DFT results

RhCl(ads) on (Al,Rh)-terminated RhAl(110) with Al(CH₃)(ads) already present at 6.9 nm⁻², cell cross-section 1.01 nm^2 / rev-vdW-DF2 (remark: an adsorbed state may be short-lived) / nearest surface Al distance from adsorbate Rh 2.39 Å / shortest Rh(adsorbate)–Rh(surface) bond length 2.88 Å / adsorbate Rh–Cl bond length 2.34 Å